Computed values

## Zr<sub>2</sub>PdZn (space group I4/mmm, tetragonal)
r2SCAN results
CIELAB lightness L*: 78
CIE a*: 6
colour coordinate b*: 13
chroma C*: 14

## MgV<sub>3</sub>Ru<sub>4</sub> (space group P4/mmm, tetragonal)
r2SCAN results
CIELAB lightness L*: 85
CIE a*: -2
colour coordinate b*: 1
chroma C*: 2

## Y5Te4S (space group I4/mmm)
r2SCAN+rVV10 results
CIELAB lightness L*: 59
CIE a*: 15
colour coordinate b*: 12
chroma C*: 19

## BaPd<sub>2</sub>Ge<sub>3</sub> (space group Cmcm, orthorhombic)
r2SCAN results
CIELAB lightness L*: 77
CIE a*: 1
colour coordinate b*: 6
chroma C*: 6

## BaPd<sub>2</sub>SnSe<sub>4</sub> (space group I-42m, tetragonal)
r2SCAN+rVV10 results
CIELAB lightness L*: 63
CIE a*: -2
colour coordinate b*: 7
chroma C*: 7

## LaRh<sub>3</sub>B (space group Pm-3m, cubic)
r2SCAN results
CIELAB lightness L*: 79
CIE a*: -1
colour coordinate b*: 2
chroma C*: 2

## Ba<sub>2</sub>Au<sub>3</sub>ZnGa<sub>4</sub> (space group P-4m2, tetragonal)
r2SCAN results
CIELAB lightness L*: 84
CIE a*: -1
colour coordinate b*: 5
chroma C*: 5

## Na2AuSn3 (space group P63/mmc)
r2SCAN results
CIELAB lightness L*: 81
CIE a*: -1
colour coordinate b*: -1
chroma C*: 2

## Sr2Pt2Si (space group C2/c)
r2SCAN results
CIELAB lightness L*: 78
CIE a*: 1
colour coordinate b*: 4
chroma C*: 4

## Mg<sub>2</sub>Ag<sub>6</sub>Sn (space group C2/m, monoclinic)
r2SCAN results
CIELAB lightness L*: 88
CIE a*: -1
colour coordinate b*: 2
chroma C*: 2

## NbPd9Al2 (space group P4/mmm)
r2SCAN results
CIELAB lightness L*: 84
CIE a*: 0.00
colour coordinate b*: 4
chroma C*: 4

## RbCd<sub>4</sub>As<sub>3</sub> (space group R-3m, rhombohedral)
r2SCAN+rVV10 results
CIELAB lightness L*: 64
CIE a*: 6
colour coordinate b*: -9
chroma C*: 11

## La<sub>2</sub>CuZn<sub>3</sub>Ge<sub>4</sub> (space group P-4m2, tetragonal)
r2SCAN results
CIELAB lightness L*: 80
CIE a*: 1
colour coordinate b*: -1
chroma C*: 2

## Mg3Pd4Au (space group Pmmm)
r2SCAN results
CIELAB lightness L*: 82
CIE a*: 0.00
colour coordinate b*: 3
chroma C*: 3

## Hf<sub>3</sub>In<sub>3</sub>Al<sub>2</sub> (space group P-62m, hexagonal)
r2SCAN results
CIELAB lightness L*: 77
CIE a*: 0.00
colour coordinate b*: -1
chroma C*: 1

## CrIrGa<sub>2</sub> (space group Fm-3m, cubic)
r2SCAN results
CIELAB lightness L*: 72
CIE a*: 2
colour coordinate b*: 1
chroma C*: 2